DFT results

Crystal; Space group; System; Theory; Remark; Result
rhombohedral barium bismuthate; -; p-type transport; HSE06 + spin-orbit coupling; -; "Seebeck coefficient α for a doping density of 1e+18/cm³ at 600 K 584 μV/K; Seebeck coefficient α for a doping density of 1e+19/cm³ at 600 K 505 μV/K; Seebeck coefficient α for a doping density of 1e+20/cm³ at 600 K 307 μV/K; Seebeck coefficient α for a doping density of 1e+21/cm³ at 600 K 105 μV/K"
zinc hydroxyfluoride (Zn(OH)F); Pnma; n-type carriers; HSE06 + spin-orbit coupling; -; "Seebeck coefficient α for a doping density of 1e+18/cm³ at 600 K -470 μV/K; Seebeck coefficient α for a doping density of 1e+19/cm³ at 600 K -275 μV/K; Seebeck coefficient α for a doping density of 1e+20/cm³ at 600 K -107 μV/K"
CdGa4Sb4Se; R3m; n-type carriers; HSE06 + spin-orbit coupling; -; "Seebeck coefficient α for a doping density of 1e+18/cm³ at 600 K -255 μV/K; Seebeck coefficient α for a doping density of 1e+19/cm³ at 600 K -150 μV/K; Seebeck coefficient α for a doping density of 1e+20/cm³ at 600 K -123 μV/K"
ZrS3; Cmcm; holes; r²SCAN + spin-orbit coupling; The undoped crystal's own electrons and holes change the coefficient by 10 μV/K or more up to 10¹⁸ per cm³ at 900 K, and the second set's often at heavier doping and lower temperature too. Those values hang on the gap, and on giving electrons and holes the same relaxation time. r2SCAN usually makes a gap too narrow. HSE06 gives these bands a gap of 1.82 eV; "Seebeck coefficient α for a doping density of 1e+18/cm³ at 600 K 712 μV/K; Seebeck coefficient α for a doping density of 1e+19/cm³ at 600 K 514 μV/K; Seebeck coefficient α for a doping density of 1e+20/cm³ at 600 K 318 μV/K; Seebeck coefficient α for a doping density of 1e+21/cm³ at 600 K 144 μV/K"
ordered Mg0.25Cd0.75Te; Amm2; p-type transport; HSE06 + spin-orbit coupling; -; "Seebeck coefficient α for a doping density of 1e+18/cm³ at 600 K 577 μV/K; Seebeck coefficient α for a doping density of 1e+19/cm³ at 600 K 380 μV/K; Seebeck coefficient α for a doping density of 1e+20/cm³ at 600 K 194 μV/K; Seebeck coefficient α for a doping density of 1e+21/cm³ at 600 K 60 μV/K"
SrSe2; I4/mcm; n-type carriers; HSE06 + spin-orbit coupling; -; "Seebeck coefficient α for a doping density of 1e+18/cm³ at 600 K -675 μV/K; Seebeck coefficient α for a doping density of 1e+19/cm³ at 600 K -477 μV/K; Seebeck coefficient α for a doping density of 1e+20/cm³ at 600 K -285 μV/K; Seebeck coefficient α for a doping density of 1e+21/cm³ at 600 K -129 μV/K"
calcium hexafluoroplatinate (CaPtF6); R-3; n-type carriers; HSE06 + spin-orbit coupling; The electrons are so heavy that they may hop rather than move in bands, which the calculation assumes; "Seebeck coefficient α for a doping density of 1e+18/cm³ at 600 K -862 μV/K; Seebeck coefficient α for a doping density of 1e+19/cm³ at 600 K -664 μV/K; Seebeck coefficient α for a doping density of 1e+20/cm³ at 600 K -466 μV/K; Seebeck coefficient α for a doping density of 1e+21/cm³ at 600 K -267 μV/K"
Cs3GeF7; P4/mbm; p-type transport; r²SCAN + spin-orbit coupling; -; "Seebeck coefficient α for a doping density of 1e+18/cm³ at 600 K 838 μV/K; Seebeck coefficient α for a doping density of 1e+19/cm³ at 600 K 640 μV/K; Seebeck coefficient α for a doping density of 1e+20/cm³ at 600 K 441 μV/K; Seebeck coefficient α for a doping density of 1e+21/cm³ at 600 K 240 μV/K"
CuAuGa2S4; I-4; n-type carriers; r²SCAN + spin-orbit coupling; The undoped crystal's own electrons and holes change the coefficient by 10 μV/K or more up to 10¹⁸ per cm³ at 900 K, and the second set's often at heavier doping and lower temperature too. Those values hang on the gap, and on giving electrons and holes the same relaxation time. r2SCAN usually makes a gap too narrow. HSE06 gives these bands a gap of 1.59 eV; "Seebeck coefficient α for a doping density of 1e+18/cm³ at 600 K -335 μV/K; Seebeck coefficient α for a doping density of 1e+19/cm³ at 600 K -157 μV/K; Seebeck coefficient α for a doping density of 1e+20/cm³ at 600 K -52 μV/K"
Ba6Te2Se3S; C2/m; p-type transport; r²SCAN + spin-orbit coupling; -; "Seebeck coefficient α for a doping density of 1e+18/cm³ at 600 K 589 μV/K; Seebeck coefficient α for a doping density of 1e+19/cm³ at 600 K 393 μV/K; Seebeck coefficient α for a doping density of 1e+20/cm³ at 600 K 212 μV/K; Seebeck coefficient α for a doping density of 1e+21/cm³ at 600 K 86 μV/K"
Ba5SrO6; C2/m; n-type carriers; HSE06 + spin-orbit coupling; -; "Seebeck coefficient α for a doping density of 1e+18/cm³ at 600 K -604 μV/K; Seebeck coefficient α for a doping density of 1e+19/cm³ at 600 K -406 μV/K; Seebeck coefficient α for a doping density of 1e+20/cm³ at 600 K -215 μV/K; Seebeck coefficient α for a doping density of 1e+21/cm³ at 600 K -63 μV/K"
ordered HgGe0.5Si0.5P2; I-4; n-type carriers; r²SCAN + spin-orbit coupling; -; "Seebeck coefficient α for a doping density of 1e+18/cm³ at 600 K -438 μV/K; Seebeck coefficient α for a doping density of 1e+19/cm³ at 600 K -260 μV/K; Seebeck coefficient α for a doping density of 1e+20/cm³ at 600 K -122 μV/K"
half-Heusler LiZnAs; F-43m; holes; HSE06 + spin-orbit coupling; -; "Seebeck coefficient α for a doping density of 1e+18/cm³ at 600 K 544 μV/K; Seebeck coefficient α for a doping density of 1e+19/cm³ at 600 K 349 μV/K; Seebeck coefficient α for a doping density of 1e+20/cm³ at 600 K 177 μV/K; Seebeck coefficient α for a doping density of 1e+21/cm³ at 600 K 69 μV/K"
orthorhombic copper monosulfide; Cmcm; p-type transport; r²SCAN + spin-orbit coupling; The undoped crystal's own electrons and holes change the coefficient by 10 μV/K or more up to 10²¹ per cm³ at 300 K, up to 10²¹ at 600 K and up to 10²¹ at 900 K, and the second set's often at heavier doping and lower temperature too. Those values hang on the overlap, and on giving electrons and holes the same relaxation time. r2SCAN can close a real gap. HSE06 gives these bands no gap; "Seebeck coefficient α for a doping density of 1e+18/cm³ at 600 K 16 μV/K; Seebeck coefficient α for a doping density of 1e+19/cm³ at 600 K 16 μV/K; Seebeck coefficient α for a doping density of 1e+20/cm³ at 600 K 16 μV/K; Seebeck coefficient α for a doping density of 1e+21/cm³ at 600 K 14 μV/K"
Ba3SnO5; I4/mcm; p-type transport; r²SCAN + spin-orbit coupling; -; "Seebeck coefficient α for a doping density of 1e+18/cm³ at 600 K 801 μV/K; Seebeck coefficient α for a doping density of 1e+19/cm³ at 600 K 603 μV/K; Seebeck coefficient α for a doping density of 1e+20/cm³ at 600 K 404 μV/K; Seebeck coefficient α for a doping density of 1e+21/cm³ at 600 K 205 μV/K"
magnesium sesquicarbide (Mg2C3); C2/m; p-type transport; HSE06 + spin-orbit coupling; -; "Seebeck coefficient α for a doping density of 1e+18/cm³ at 600 K 706 μV/K; Seebeck coefficient α for a doping density of 1e+19/cm³ at 600 K 508 μV/K; Seebeck coefficient α for a doping density of 1e+20/cm³ at 600 K 316 μV/K; Seebeck coefficient α for a doping density of 1e+21/cm³ at 600 K 169 μV/K"
antiperovskite Rb3OBr; -; p-type transport; r²SCAN + spin-orbit coupling; The undoped crystal's own electrons and holes change the coefficient by 10 μV/K or more up to 10¹⁸ per cm³ at 600 K and up to 10¹⁹ at 900 K, and the second set's often at heavier doping and lower temperature too. Those values, of which some even have their sign reversed, hang on the gap, and on giving electrons and holes the same relaxation time. r2SCAN usually makes a gap too narrow. HSE06 gives these bands a gap of 1.61 eV; "Seebeck coefficient α for a doping density of 1e+18/cm³ at 600 K 803 μV/K; Seebeck coefficient α for a doping density of 1e+19/cm³ at 600 K 616 μV/K; Seebeck coefficient α for a doping density of 1e+20/cm³ at 600 K 418 μV/K; Seebeck coefficient α for a doping density of 1e+21/cm³ at 600 K 225 μV/K"
KBBF (KBe2(BO3)F2); R32; p-type transport; r²SCAN + spin-orbit coupling; -; "Seebeck coefficient α for a doping density of 1e+18/cm³ at 600 K 795 μV/K; Seebeck coefficient α for a doping density of 1e+19/cm³ at 600 K 597 μV/K; Seebeck coefficient α for a doping density of 1e+20/cm³ at 600 K 398 μV/K; Seebeck coefficient α for a doping density of 1e+21/cm³ at 600 K 203 μV/K"
rhombohedral BiAlO3; R3c; p-type transport; r²SCAN + spin-orbit coupling; -; "Seebeck coefficient α for a doping density of 1e+18/cm³ at 600 K 840 μV/K; Seebeck coefficient α for a doping density of 1e+19/cm³ at 600 K 642 μV/K; Seebeck coefficient α for a doping density of 1e+20/cm³ at 600 K 444 μV/K; Seebeck coefficient α for a doping density of 1e+21/cm³ at 600 K 248 μV/K"
KCd(NO2)3; R3; n-type carriers; r²SCAN + spin-orbit coupling; The electrons are so heavy that they may hop rather than move in bands, which the calculation assumes; "Seebeck coefficient α for a doping density of 1e+18/cm³ at 600 K -864 μV/K; Seebeck coefficient α for a doping density of 1e+19/cm³ at 600 K -665 μV/K; Seebeck coefficient α for a doping density of 1e+20/cm³ at 600 K -467 μV/K; Seebeck coefficient α for a doping density of 1e+21/cm³ at 600 K -267 μV/K"
CuHg2GaS4; I-4; p-type transport; r²SCAN + spin-orbit coupling; The undoped crystal's own electrons and holes change the coefficient by 10 μV/K or more up to 10¹⁸ per cm³ at 300 K, up to 10²⁰ at 600 K and up to 10²⁰ at 900 K, and the second set's often at heavier doping and lower temperature too. Those values, of which some even have their sign reversed, hang on the gap, and on giving electrons and holes the same relaxation time. r2SCAN usually makes a gap too narrow. HSE06 gives these bands a gap of 0.97 eV; "Seebeck coefficient α for a doping density of 1e+18/cm³ at 600 K -104 μV/K; Seebeck coefficient α for a doping density of 1e+19/cm³ at 600 K 117 μV/K; Seebeck coefficient α for a doping density of 1e+20/cm³ at 600 K 304 μV/K; Seebeck coefficient α for a doping density of 1e+21/cm³ at 600 K 139 μV/K"
ordered Sr0.5Ca0.5MgSn; P3m1; p-type transport; r²SCAN + spin-orbit coupling; The undoped crystal's own electrons and holes change the coefficient by 10 μV/K or more up to 10²⁰ per cm³ at 300 K, up to 10²⁰ at 600 K and up to 10²⁰ at 900 K, and the second set's often at heavier doping and lower temperature too. Those values, of which some even have their sign reversed, hang on the overlap, and on giving electrons and holes the same relaxation time. r2SCAN can close a real gap. HSE06 gives these bands no gap; "Seebeck coefficient α for a doping density of 1e+18/cm³ at 600 K -42 μV/K; Seebeck coefficient α for a doping density of 1e+19/cm³ at 600 K -41 μV/K; Seebeck coefficient α for a doping density of 1e+20/cm³ at 600 K -31 μV/K; Seebeck coefficient α for a doping density of 1e+21/cm³ at 600 K 41 μV/K"
Cd3BeTe4; P-43m; p-type transport; HSE06 + spin-orbit coupling; -; "Seebeck coefficient α for a doping density of 1e+18/cm³ at 600 K 594 μV/K; Seebeck coefficient α for a doping density of 1e+19/cm³ at 600 K 397 μV/K; Seebeck coefficient α for a doping density of 1e+20/cm³ at 600 K 207 μV/K; Seebeck coefficient α for a doping density of 1e+21/cm³ at 600 K 69 μV/K"
pyrite-type palladium diarsenide; -; n-type carriers; HSE06 + spin-orbit coupling; -; "Seebeck coefficient α for a doping density of 1e+18/cm³ at 600 K 25 μV/K; Seebeck coefficient α for a doping density of 1e+19/cm³ at 600 K 24 μV/K; Seebeck coefficient α for a doping density of 1e+20/cm³ at 600 K 17 μV/K; Seebeck coefficient α for a doping density of 1e+21/cm³ at 600 K -44 μV/K"